OFR2 gives SbInO3 in Cm, No. 8 a hole mass (harmonic mean over directions) of 1.949 m_e. DFT (PBEsol) gives W2Mo2SSe7 in P3m1, No. 156 (+1% equibiaxial strain in (0001)) a computed band gap of 0.35 eV.